Simulation summary

Formula & Space group & System & Theory & Result \\
\hline
Cs$_2$V$_3$MoF$_{12}$ & R$\bar{3}$m & - & r²SCAN+U & shortest V–F distance 2.00 angstrom; shortest Mo–F distance 2.06 angstrom; shortest Cs–F distance 3.22 angstrom \\
BaTaSbS$_6$ & P312 & - & r²SCAN+rVV10 & B$_0$ 45 GPa \\
PdN$_2$F$_2$ & C2/m & - & r²SCAN+rVV10 & average Bader volume of Pd 17.3 Å^3; average Bader volume of N 16.5 Å^3; average Bader volume of F 13.8 Å^3 \\
Ba$_4$AlIr$_2$O$_{10}$ & Cmc2$_1$ & - & r²SCAN & E(VB) − E(VB−1) in the spin channel of the valence-band maximum 0.00 eV \\
SrAg$_2$MnV$_2$O$_8$ & C2/c & - & r²SCAN+U & saturation magnetization 0.31 T \\
Ba$_2$Ni$_7$F$_{18}$ & P$\bar{1}$ & - & r²SCAN+U & first-order pressure coefficient of the electronic gap 1.4 meV/GPa; calculated dE_g/d ln V -0.12 eV; calculated logarithmic volume derivative of the minimum direct bandgap 0.06 eV; d(log moment)/d(log volume) 0.01; B 83.3 GPa \\
Ba$_3$Rh$_2$Au$_2$ & C2/m & - & r²SCAN & E$_{form}$ -0.52 eV/atom \\
K$_2$CuMnS$_4$ & Fddd & - & r²SCAN & total magnetic moment per atom 0.25 Bohr magnetons per atom \\
CuTaO3 & R-3 & - & r²SCAN & Cu 3d orbital occupancy per atom 9.8; VBM-referenced center of mass of the occupied Cu 3d partial DOS -0.56 eV; Ta 5d orbital occupancy per atom 2.4; VBM-referenced center of mass of the occupied Ta 5d partial DOS -6.28 eV; O 2p orbital occupancy per atom 4.9; VBM-referenced center of mass of the occupied O 2p partial DOS -5.34 eV \\
Bi$_3$Sb & Pmm2 & 121Sb Mössbauer parameters & r²SCAN+rVV10 & Sb Mössbauer isomer shift with respect to InSb -2.17 mm/s; quadrupole coupling eQV_zz at the Sb site -1.95 mm/s; antimony electric field gradient (V$_{zz}$) 4.46 ×10²¹ V/m²; asymmetry parameter of the electric field gradient at Sb 0.54 \\
Hf$_2$FeGe & P2$_1$/m & - & r²SCAN & electronic density of states N(E$_F$) with SO coupling 0.45 per eV per atom \\
Cu4Au2Zn & I4/mmm & - & r²SCAN & V/N 14.6 A^3/atom \\
Y$_3$Pd$_5$Al & Imma & - & r²SCAN & N(E$_F$) 0.54 per eV per atom \\
LaMgAuGa$_2$ & Imm2 & - & r²SCAN & mean atoms-in-molecules (AIM) charge on La 1.54 e; mean atoms-in-molecules (AIM) charge on Mg 1.52 e; mean atoms-in-molecules (AIM) charge on Au -1.74 e; mean atoms-in-molecules (AIM) charge on Ga -0.66 e \\
MgPt2In & P4/mmm & - & r²SCAN & imaginary part of the interband dielectric function at 0.5 eV 26; imaginary part of the interband dielectric function at 0.75 eV 17; imaginary part of the interband dielectric function at 1 eV 13; imaginary part of the interband dielectric function at 1.25 eV 13; imaginary part of the interband dielectric function at 1.5 eV 12; imaginary part of the interband dielectric function at 2 eV 13 \\
Rh$_2$S$_2$BrCl & Cm & - & HSE & calculated min. direct gap 1.91 eV; calculated band gap with SOC 1.90 eV \\